Q: What does harmonic transition-state theory on rev-vdW-DF2 give for the dissociation of adsorbed CH$_{3}$CH$_{2}$CHCH$_{2}$ into adsorbed CH$_{3}$CHCHCH$_{2}$ and H on Ru(10$\bar{1}$1) (remark: this method missed its lab check on barriers)?
A: The log10 of the forward rate constant in s⁻¹ (200 °C) is 12.5, the log10 of the forward rate constant in s⁻¹ (300 °C) is 12.6, the log10 of the forward rate constant in s⁻¹ (400 °C) is 12.7, the log10 of the backward rate constant in s⁻¹ (300 °C, per site at unit coverages) is 6.6 and the log10 of the reaction probability per collision from the gas (300 °C) is 0.0.

Task: estimate the harmonic transition-state theory on optB88-vdW//rev-vdW-DF2 result for Si(CH$_{3}$)(OH)(ads) → CH$_{3}$(ads) + SiOH(ads) on Mo(110) (remark: the same calculation in rev-vdW-DF2 missed its lab check on barriers).
Answer: log10 of the forward rate constant in s⁻¹ (200 °C) 6.5, log10 of the forward rate constant in s⁻¹ (300 °C) 7.6, log10 of the forward rate constant in s⁻¹ (400 °C) 8.4 and log10 of the backward rate constant in s⁻¹ (300 °C, per site at unit coverages) 3.5

Task: estimate the harmonic transition-state theory on optB88-vdW//rev-vdW-DF2 result for the dissociation of adsorbed Al(CH$_{3}$)Cl$_{2}$ into adsorbed Al(CH$_{3}$)Cl and Cl on Rh(111) (remark: the same calculation in rev-vdW-DF2 missed its lab check on barriers).
Answer: log10 of the forward rate constant in s⁻¹ (200 °C) 11.5, log10 of the forward rate constant in s⁻¹ (300 °C) 11.7, log10 of the forward rate constant in s⁻¹ (400 °C) 11.8, log10 of the backward rate constant in s⁻¹ (300 °C, per site at unit coverages) 10.4 and log10 of the reaction probability per collision from the gas (300 °C) 0.0

Q: What does harmonic transition-state theory on r²SCAN+rVV10//rev-vdW-DF2 give for CCHCHCCHO(ads) → CCHCHC(ads) + HCO(ads) on Ir(111) (remark: the same calculation in rev-vdW-DF2 missed its lab check on barriers)?
A: The log10 of the forward rate constant in s⁻¹ (200 °C) is 6.8, the log10 of the forward rate constant in s⁻¹ (300 °C) is 7.9, the log10 of the forward rate constant in s⁻¹ (400 °C) is 8.7 and the log10 of the backward rate constant in s⁻¹ (300 °C, per site at unit coverages) is 3.5.